crystal, system, method, remark, result
"methylated amorphous SiO2 as a model for SiOCH, with 2.8 Si–CH3 nm⁻² and 1.4 OH nm⁻²", "dicarbonyl(cyclopentadienyl)cobalt adsorbed on a full inhibitor layer of acetic acid (bound by AcOH + OH* → C2H3O2* + H2O; 0.7 per nm²), 1.45 nm² supercell", transition-state theory on ωB97M-V//r2SCAN+rVV10, not checked against measurements; one patch of a glass that a learned potential made; the slab may have a lower form; with estimated vibrations, Arrhenius activation energy of molecular desorption (250 °C) 0.71 eV; log10 of the rate constant of molecular desorption in s⁻¹ (150 °C) 8.7; log10 of the rate constant of molecular desorption in s⁻¹ (250 °C) 10.4; log10 of the rate constant of molecular desorption in s⁻¹ (350 °C) 11.5
clean a-Al2O3 surface, "reaction HfCl4 → HfCl3* + Cl* at a full inhibitor layer of aniline (bound by aniline → C6H6N* + H*; 2.7 per nm²), 1.11 nm² supercell", r2SCAN+rVV10, one patch of a glass that a learned potential made, Bader charge of the reacting Al atom at the transition state 2.58 e; Bader charge of the reacting O atom at the transition state -1.71 e; Bader charge of the reacting Hf atom at the transition state 2.56 e; Bader charge of the reacting Cl atom at the transition state -0.79 e
amorphous HfO2 with 6.7 OH per nm², "reaction O-H* + MoCl5 → O-MoCl4* + HCl at a full inhibitor layer of acetylacetone (enol) (bound by Hacac + OH* → C5H7O2* + H2O; 3.3 per nm²), 1.19 nm² cell, gas at 10 Pa", transition-state theory on rev-vdW-DF2//r2SCAN+rVV10, "not checked against measurements; a product has no bond to the surface, and might desorb; a surface atom is drawn up, over an unknown barrier; from a constrained structure, not a true saddle; one patch of a glass that a learned potential made; with estimated vibrations", log10 of the reverse rate constant in s⁻¹ (400 °C) 3.4
bare Cu(111) versus amorphous TiO2 with 4.1 OH per nm², "initial uptake of dimethylbis(methylcyclopentadienyl)hafnium with no inhibitor, precursor at 10 Pa", transition-state theory on rev-vdW-DF2//r2SCAN+rVV10 (no better than guessing on published processes), "this method missed its lab check on sticking probabilities; first steps on ideal surfaces, not a film's selectivity; one patch of a glass that a learned potential made; the limits are for a further step that takes 1 s or no time; this approach missed its lab check on selectivity; uptake on Cu(111) may be too high", lower limit of log10 of the uptake rate on Cu(111) over that on TiO2 (150 °C) -9.7; lower limit of log10 of the uptake rate on Cu(111) over that on TiO2 (250 °C) -8.6; lower limit of log10 of the uptake rate on Cu(111) over that on TiO2 (350 °C) -7.3; upper limit of log10 of the uptake rate on Cu(111) over that on TiO2 (150 °C) -6.5; upper limit of log10 of the uptake rate on Cu(111) over that on TiO2 (250 °C) -6.4; upper limit of log10 of the uptake rate on Cu(111) over that on TiO2 (350 °C) -5.8
Si0.5Ge0.5(100)-(2×1) with the dangling bond of each dimer atom saturated by one Cl, "reaction Cl* + Si3H8 → SiH3* + SiH2(SiH3)Cl, at a gas pressure of 10 Pa, in a 1.22 nm² simulation cell", transition-state theory on optB88-vdW//r2SCAN+rVV10, r2SCAN+rVV10 missed its lab check on sticking probabilities; a lower path may exist; one random arrangement of the alloy; with estimated vibrations, log10 of the rate constant of the reaction from the adsorbed state in s⁻¹ (250 °C) -6.1
bare TiN(100), "reaction Ru(EtCp)(NC4H4) → Ru(EtCp)* + NC4H4* (Ru(EtCp)(NC4H4) = (ethylcyclopentadienyl)(pyrrolyl)ruthenium) at a full inhibitor layer of acetic acid (bound by AcOH → C2H3O2* + ½ H2; 5.6 per nm²), 1.78 nm² cell", optB88-vdW//r2SCAN+rVV10, "not checked against measurements; a surface atom is drawn up, over an unknown barrier; from a constrained structure, not a true saddle; its electronic state is in doubt; the inhibitors move aside, over an unknown barrier", "transition-state energy (relative to the separated reactants) 5.11 eV; activation barrier (from the adsorbed state) 5.84 eV; shift of the transition-state energy by the inhibitor (inhibited less uninhibited surface, each at its best site) 5.70 eV"
"native oxide of Co metal (wurtzite CoO(0001) model, 5.7 bridging OH groups per nm²)", "reaction MoCl5 → MoCl4* + Cl* at a full inhibitor layer of butylphosphonic acid (bound by BuPO3H2 → PC4H10O3* + H*; 2.8 per nm²), at a gas pressure of 10 Pa, in a 1.40 nm² simulation cell", transition-state theory on HSE06-D3(BJ)//r2SCAN+rVV10, "not checked against measurements; a product has no bond to the surface, and might desorb; from a constrained structure, not a true saddle; other bonds change too; the product can fall back, so it assumes a further step that takes 1 s; with estimated vibrations", "log10 of the net rate per site in s⁻¹, ignoring competing reactions (250 °C) 0.3; log10 of the net rate per site in s⁻¹, ignoring competing reactions (400 °C) 0.3; log10 of the net rate per site in s⁻¹, ignoring competing reactions (550 °C) 0.1"
"amorphous Ta2O5 with 4.7 OH per nm², carrying the product of O-H* + Ru(acac)3 → O-Ru(acac)2* + Hacac", "reaction Ru(acac)2* + H2 → RuH(acac)* + Hacac, 1.27 nm² cell", r2SCAN+rVV10, not checked against measurements; a higher saddle may lie on the way; a structure isn't fully relaxed; an unconfirmed saddle; one patch of a glass that a learned potential made; the slab has a lower form, transition-state energy (relative to the separated reactants) 0.68 eV
bare Cu(111) surface, "reaction Ir(MeCp)(chd) → Ir(chd)* + MeCp* (Ir(MeCp)(chd) = (1,3-cyclohexadiene)(methylcyclopentadienyl)iridium) at a full inhibitor layer of aniline (bound by aniline → C6H6N* + ½ H2; 5.4 per nm²), 1.48 nm² supercell", rev-vdW-DF2//r2SCAN+rVV10, "not checked against measurements; a surface atom is drawn up, over an unknown barrier; from a constrained structure, not a true saddle", "transition-state energy (relative to the separated reactants) 3.09 eV; activation barrier (from the adsorbed state) 3.54 eV; shift of the transition-state energy by the inhibitor (inhibited less uninhibited surface, each at its best site) 2.83 eV"
hydroxylated (0001) surface of wurtzite ZnO with 5.6 bridging OH groups per nm², "reaction Mo(CO)6 → Mo(CO)5* + CO, at a gas pressure of 10 Pa, in a 1.08 nm² simulation cell", transition-state theory on HSE06-D3(BJ)//r2SCAN+rVV10, r2SCAN+rVV10 missed its lab check on sticking probabilities; the polar slab has an unscreened field, Arrhenius activation energy of the reaction from the adsorbed state (250 °C) 0.94 eV; log10 of the rate constant of the reaction from the adsorbed state in s⁻¹ (250 °C) 4.0; log10 of the reverse rate constant in s⁻¹ (250 °C) 4.0; log10 of the reaction probability per collision (250 °C) -8.0
"hydroxylated monoclinic ZrO2(-111), with 4.5 bridging OH per nm², carrying the product of O-H* + Mo(NMe2)4 → O-Mo(NMe2)3* + HNMe2", "reaction Mo(NMe2)3* + H2 → MoH(NMe2)2* + HNMe2 (with further changes of bonds), at a gas pressure of 10 Pa, in a 1.33 nm² simulation cell", transition-state theory on ωB97M-V//r2SCAN+rVV10, not checked against measurements; a structure isn't fully relaxed; other bonds change too; the precursor's own reaction is doubtful, Arrhenius activation energy of desorption of the gaseous product (250 °C) 0.76 eV; log10 of the rate constant of desorption of the gaseous product in s⁻¹ (250 °C) 10.3
bare W(110), "reaction WOCl4 → WOCl3* + Cl* at a full inhibitor layer of butanethiol (bound by BuSH → C4H9S* + ½ H2; 6.1 per nm²), 1.48 nm² cell, gas at 10 Pa", transition-state theory on rev-vdW-DF2//r2SCAN+rVV10, "not checked against measurements; from a constrained structure, not a true saddle; the adsorbed precursor is ionized, so this holds only at about one per cell; the inhibitors move aside, over an unknown barrier; the top may be a constrained point on the way into the layer; the top of the way in, as none of the reaction's own was located; with estimated vibrations", Arrhenius activation energy of the reaction from the adsorbed state (400 °C) 3.90 eV; log10 of the rate constant of the reaction from the adsorbed state in s⁻¹ (400 °C) -17.0